Relaxed structures from a DFT study of gaseous Mg(EtCp)F; name: (ethylcyclopentadienyl)fluoromagnesium

They can include metastable forms and fragments. An ion may have rearranged or come apart. Learned potentials proposed many of the starting structures.

The neutral form of Mg(EtCp)F (7 C, 1 F, 9 H and 1 Mg atoms, singlet), relaxed in ωB97X-D3(BJ):
18
pbc="F F F"
Mg 0.205 1.742 0.414
C 0.035 0.545 -1.527
C -0.166 -0.358 -0.444
C 0.699 -1.546 -0.097
C 1.247 -1.506 1.333
C -1.338 0.068 0.248
C -1.862 1.217 -0.414
C -1.011 1.514 -1.512
H 0.84 0.48 -2.262
H 0.115 -2.471 -0.241
H 1.533 -1.596 -0.815
H 0.432 -1.485 2.074
H 1.872 -0.611 1.497
H 1.87 -2.388 1.549
H -1.783 -0.426 1.115
H -2.768 1.758 -0.138
H -1.149 2.323 -2.231
F 1.228 2.739 1.451

The cation of Mg(EtCp)F (7 C, 1 F, 9 H and 1 Mg atoms, charge +1, doublet), relaxed in ωB97X-D3(BJ):
18
pbc="F F F"
Mg 0.755 0.289 1.368
C -0.947 -1.135 0.46
C -0.313 -0.408 -0.628
C -0.861 0.807 -1.287
C -0.477 2.008 -0.388
C 1.069 -0.859 -0.713
C 1.249 -1.86 0.223
C -0.026 -2.036 0.964
H -1.989 -1.026 0.768
H -0.429 0.937 -2.29
H -1.955 0.743 -1.38
H 0.621 2.132 -0.305
H -0.934 1.938 0.619
H -0.846 2.956 -0.807
H 1.802 -0.509 -1.443
H 2.154 -2.448 0.389
H -0.194 -2.771 1.755
F 1.322 1.243 2.698

The anion of Mg(EtCp)F (7 C, 1 F, 9 H and 1 Mg atoms, charge -1, doublet), relaxed in ωB97X-D3(BJ):
18
pbc="F F F"
Mg 0.138 2.089 -0.009
C -0.741 0.067 -1.074
C -0.336 -0.283 0.241
C 0.794 -1.203 0.636
C 1.923 -1.292 -0.392
C -1.195 0.4 1.142
C -2.146 1.143 0.386
C -1.864 0.939 -0.982
H -0.278 -0.279 -2
H 1.212 -0.849 1.593
H 0.389 -2.216 0.829
H 2.355 -0.292 -0.552
H 1.557 -1.68 -1.358
H 2.722 -1.969 -0.043
H -1.138 0.345 2.232
H -2.925 1.791 0.792
H -2.387 1.401 -1.822
F 1.921 1.886 0.381
